Compound & Symmetry & Case & expt. & Functional & Result \\
\hline
hexagonal AlPtZr & No. 194 & - & - & SevenNet-0 (machine-learned potential) & polycrystalline shear modulus in the Voigt-Reuss-Hill approximation 33.54 GPa; VRH Young's modulus 93.73 GPa; elastic stiffness coefficient c$_{11}$ 236.7 GPa; elastic stiffness coefficient c$_{12}$ 164.3 GPa; elastic stiffness coefficient c$_{13}$ 127.8 GPa; elastic stiffness coefficient c$_{33}$ 144.8 GPa \\
CaF2-type CoSi$_2$ & - & -1% biaxial strain parallel to (001) & unstrained CoSi2 (Fm-3m): plasma energy 5.8 eV (optical) & r2SCAN & electronic density of states near the Fermi level (within about 0.2 eV) 0.323 states/eV per atom; average electron speed at the Fermi level 7.820 10⁵ m/s; intraband plasma frequency ω$_p$ (isotropic average) 6.586 eV; intraband plasma frequency ω$_p$ (E ∥ ab) 6.543 eV; ħω_p,c 6.672 eV; mean ρ$_0$ × λ over crystal directions 9.303 10⁻¹⁶ Ω m² \\